DFT results

When the Pd_Ga defect in β-gallium(III) oxide (#12) (ground-state configuration in each charge state) is calculated with DD-r²SCAN (remark: not checked against measurements), the relaxation volume of the defect with charge 0 is 4.4 Å³. We ran r2SCAN on Mo on Rh's site in Rh (Fm-3m) (remark: the same calculation in PBEsol missed its lab check) and found that its relaxation volume is 1.5 Å³, its rate of change of formation energy with (111) in-plane biaxial tensile strain is -40 meV/% and its strain coefficient of the formation energy for uniaxial stress along [100], tension positive is -11 meV/%. We ran r2SCAN on the V_Si defect in quartz (silicon dioxide) (#154) (ground-state configuration in each charge state) (remark: depends on the cell's size; not checked against measurements) and found that its relaxation volume of the defect with charge 0 is -6.3 Å³, its slope of the defect formation energy versus biaxial strain in the (001) plane (tensile positive) for charge state 0 is -86 meV/%, its minimum ∂E_form/∂ε over orientations, uniaxial tension along [100] with lateral relaxation, charge state 0 is -80 meV/% and its strain sensitivity of the defect formation energy under [100] uniaxial tensile stress, signed maximum over orientations (q = 0) is 45 meV/%. We ran DD-r²SCAN on a V_O-V_O pair in zircon (ZrSiO4) (ground-state configuration in each charge state) (remark: not checked against measurements) and found that its relaxation volume of the defect with charge 0 is -3.9 Å³, its slope of the defect formation energy versus biaxial strain in the (001) plane (tensile positive) for charge state 0 is 18 meV/%, its minimum ∂E_form/∂ε over orientations, uniaxial tension along [100] with lateral relaxation, charge state 0 is 5 meV/% and its strain sensitivity of the defect formation energy under [100] uniaxial tensile stress, signed maximum over orientations (q = 0) is 12 meV/%. When Hf on Al's site next to a vacancy of Al in wurtzite AlN (P63mc) (in its lowest form at each charge) is calculated with r2SCAN (remark: not checked against measurements), the relaxation volume at charge -2, Fermi level at the top of the valence band is 9.9 Å³, the trace of the relaxation volume tensor for q = -2, EF at the CBM is -3.5 Å³, the strain derivative of the defect formation energy, dE_f/dε, for biaxial tension in the (001) plane, q = -2, EF at the VBM is -633 meV/%, the strain sensitivity of the defect formation energy under [100] uniaxial tensile stress, signed minimum over orientations (q = -2, Fermi level at VBM) is -246 meV/% and the strain coefficient of the formation energy (tension positive) for uniaxial loading along [100] with free lateral relaxation, most positive over orientations, charge -2, Fermi level at EV is -216 meV/%. When the C_i defect in c-boron nitride (at the energy minimum of the migration path) is calculated with PBEsol (remark: not checked against measurements), the relaxation volume at charge +2, Fermi level at the top of the valence band is 11.0 Å³ and the trace of the relaxation volume tensor for q = +2, EF at the CBM is 11.8 Å³. We ran r2SCAN on the Sr_Hf defect in HZO (#7) (chemically ordered alloy, most stable configuration at every charge state) (remark: not checked against measurements) and found that its relaxation volume of the defect with charge 0 is 14.8 Å³, its slope of the defect formation energy versus biaxial strain in the (001) plane (tensile positive) for charge state 0 is -195 meV/% and its strain derivative of the defect formation energy under uniaxial tension along [100], charge state 0 is -85 meV/%. When the Hg_Ga defect in IGZO (#10) (cation-ordered structure, lowest-energy configuration for each charge state) is calculated with HSE06 (remark: not checked against measurements), the relaxation volume at charge +1, Fermi level at the top of the valence band is 11.4 Å³, the trace of the relaxation volume tensor for q = +1, EF at the CBM is 15.1 Å³, the strain derivative of the defect formation energy, dE_f/dε, for biaxial tension in the (001) plane, q = +1, EF at the VBM is -112 meV/% and the strain derivative of the defect formation energy under uniaxial tension along [100], charge state +1, Fermi level at the VBM is -46 meV/%. We ran HSE06 on the Li_i defect in gallium(III) phosphide (at the energy minimum of the migration path) (remark: not checked against measurements) and found that its relaxation volume at charge +1, Fermi level at the top of the valence band is 8.4 Å³ and its trace of the relaxation volume tensor for q = +1, EF at the CBM is 5.2 Å³. We ran r2SCAN on a V_Hf-Ti_Hf pair in monoclinic hafnia (#14) (at the energy minimum of the migration path) (remark: a rival form or path lies close; an unsure charge correction; not checked against measurements) and found that its relaxation volume at charge -4, Fermi level at the top of the valence band is 8.2 Å³ and its trace of the relaxation volume tensor for q = -4, EF at the CBM is 4.7 Å³. We ran DD-r²SCAN on a V_In-P_In pair in indium(III) phosphide (ground-state configuration in each charge state) and found that its relaxation volume at charge -1, Fermi level at the top of the valence band is -37.2 Å³, its trace of the relaxation volume tensor for q = -1, EF at the CBM is -51.2 Å³, its minimum dE_f/dε over defect orientations for biaxial tensile strain in the (001) plane, q = -1, EF at the VBM is 111 meV/%, its max. slope of formation energy vs. (001) biaxial tensile strain across orientational variants of the defect, q = -1, EF = VBM is 170 meV/%, its strain sensitivity of the defect formation energy under [110] uniaxial tensile stress, signed minimum over orientations (q = -1, Fermi level at VBM) is 36 meV/% and its strain coefficient of the formation energy (tension positive) for uniaxial loading along [110] with free lateral relaxation, most positive over orientations, charge -1, Fermi level at EV is 85 meV/%. When Pd on In's site in bixbyite In2O3 (Ia-3) (in its lowest form at each charge) is calculated with HSE06 (remark: not checked against measurements), the relaxation volume at charge +1, Fermi level at the top of the valence band is -6.7 Å³, the trace of the relaxation volume tensor for q = +1, EF at the CBM is -0.7 Å³, the strain derivative of the defect formation energy, dE_f/dε, for biaxial tension in the (001) plane, q = +1, EF at the VBM is 73 meV/%, the strain sensitivity of the defect formation energy under [110] uniaxial tensile stress, signed minimum over orientations (q = +1, Fermi level at VBM) is 16 meV/% and the strain coefficient of the formation energy (tension positive) for uniaxial loading along [110] with free lateral relaxation, most positive over orientations, charge +1, Fermi level at EV is 33 meV/%. When the V_Al defect in Al3Ni intermetallic (#62) (the 8d Al site) is calculated with r2SCAN, the relaxation volume in a 192-site supercell is -4.3 Å³ and the vacancy-to-nearest-Ni distance is 2.48 Å. We ran HSE06 on B on C's site next to F on C's site in 4H-SiC (P63mc) (in its lowest form at each charge) (remark: not checked against measurements) and found that its relaxation volume of the defect with charge 0 is 8.8 Å³, its slope of the defect formation energy versus biaxial strain in the (001) plane (tensile positive) for charge state 0 is -165 meV/%, its minimum ∂E_form/∂ε over orientations, uniaxial tension along [100] with lateral relaxation, charge state 0 is -150 meV/% and its strain sensitivity of the defect formation energy under [100] uniaxial tensile stress, signed maximum over orientations (q = 0) is 86 meV/%. We ran RPBE on the Co_Ti defect in titanium mononitride (remark: not checked against measurements) and found that its relaxation volume is -0.7 Å³, its local magnetic moment on the solute atom is 1.9 μ_B, its change in total magnetic moment due to the defect is 2.4 μ_B, its rate of change of formation energy with (001) in-plane biaxial tensile strain is 17 meV/% and its strain coefficient of the formation energy for uniaxial stress along [100], tension positive is 7 meV/%. When the Co_i defect in alpha-aluminum oxide (at the energy minimum of the migration path) is calculated with HSE06 (remark: not checked against measurements), the relaxation volume at charge +1, Fermi level at the top of the valence band is 10.2 Å³ and the trace of the relaxation volume tensor for q = +1, EF at the CBM is 18.4 Å³. We ran DD-r²SCAN on the Pd_Zr defect in monoclinic zirconium dioxide (#14) (ground-state configuration in each charge state) (remark: not checked against measurements) and found that its relaxation volume of the defect with charge 0 is -1.6 Å³, its slope of the defect formation energy versus biaxial strain in the (001) plane (tensile positive) for charge state 0 is 114 meV/% and its strain derivative of the defect formation energy under uniaxial tension along [100], charge state 0 is -3 meV/%. When Nb on Ni's site next to a vacancy of Ni in MnP-type NiSi (Pnma) (in the lowest form on its migration path) is calculated with RPBE (remark: a rival form or path lies close; not checked against measurements), the relaxation volume is 6.1 Å³. We ran r2SCAN on the Cu_Si defect in sinoite (disilicon dinitride oxide) (ground-state configuration in each charge state) (remark: not checked against measurements) and found that its relaxation volume at charge -3, Fermi level at the top of the valence band is 18.5 Å³, its trace of the relaxation volume tensor for q = -3, EF at the CBM is -13.4 Å³, its strain derivative of the defect formation energy, dE_f/dε, for biaxial tension in the (001) plane, q = -3, EF at the VBM is -254 meV/% and its strain derivative of the defect formation energy under uniaxial tension along [100], charge state -3, Fermi level at the VBM is -127 meV/%. When Cu on Al's site in B2 NiAl (Pm-3m) is calculated with RPBE (remark: not checked against measurements), the relaxation volume is -1.4 Å³, the rate of change of formation energy with (001) in-plane biaxial tensile strain is 9 meV/% and the strain coefficient of the formation energy for uniaxial stress along [100], tension positive is 3 meV/%. We ran PBEsol on the Zn_Al defect in C16 copper dialuminide (remark: not checked against measurements) and found that its relaxation volume is -1.2 Å³, its rate of change of formation energy with (001) in-plane biaxial tensile strain is -8 meV/% and its strain coefficient of the formation energy for uniaxial stress along [100], tension positive is -3 meV/%. We ran r2SCAN on a pair made of a Ti monovacancy and substitutional vanadium on the Ti site in C54 titanium disilicide (#70) (at the energy minimum of the migration path) (remark: a rival form or path lies close; not checked against measurements) and found that its relaxation volume is -8.4 Å³. When the Mo_i defect in gallium(III) nitride (ground-state configuration in each charge state) is calculated with DD-r²SCAN (remark: not checked against measurements), the relaxation volume at charge +2, Fermi level at the top of the valence band is 17.7 Å³, the trace of the relaxation volume tensor for q = +2, EF at the CBM is 29.7 Å³, the strain derivative of the defect formation energy, dE_f/dε, for biaxial tension in the (001) plane, q = +2, EF at the VBM is -448 meV/%, the strain sensitivity of the defect formation energy under [100] uniaxial tensile stress, signed minimum over orientations (q = +2, Fermi level at VBM) is -195 meV/% and the strain coefficient of the formation energy (tension positive) for uniaxial loading along [100] with free lateral relaxation, most positive over orientations, charge +2, Fermi level at EV is -128 meV/%. When a Si_N-O_N pair in β-silicon nitride (#176) (ground-state configuration in each charge state) is calculated with DD-r²SCAN (remark: not checked against measurements), the relaxation volume at charge -2, Fermi level at the top of the valence band is 16.5 Å³, the trace of the relaxation volume tensor for q = -2, EF at the CBM is 12.0 Å³, the strain derivative of the defect formation energy, dE_f/dε, for biaxial tension in the (001) plane, q = -2, EF at the VBM is -419 meV/%, the strain sensitivity of the defect formation energy under [100] uniaxial tensile stress, signed minimum over orientations (q = -2, Fermi level at VBM) is -185 meV/% and the strain coefficient of the formation energy (tension positive) for uniaxial loading along [100] with free lateral relaxation, most positive over orientations, charge -2, Fermi level at EV is -62 meV/%.